DFT results

When the reaction Zn-O-H* + SiH(NMe2)3 → Zn-O-SiH(NMe2)2* + HNMe2 (next cycle's ligand exchange; following O-H* + ZnMe2 → O-ZnMe* + CH4 and then O-ZnMe* + H2O → O-Zn(OH)* + CH4; the grafted Zn is bonded to one O and one OH of the surface) on SiO2(101) (α-cristobalite, 4.9 single silanols/nm²) (1.63 nm² cell) is calculated with r2SCAN+rVV10 (remark: the reference surface relaxed to a lower form), the slab HOMO energy vs. vacuum after reaction (any gas-phase product removed) is -5.46 eV, the position of the reacted slab's lowest empty electronic state relative to E_vac after release of any product gas is -1.20 eV and the net change over the step in the simulation cell's out-of-plane dipole (positive outwards, initial surface to final surface, any gas-phase product removed) is 0.32 e Å.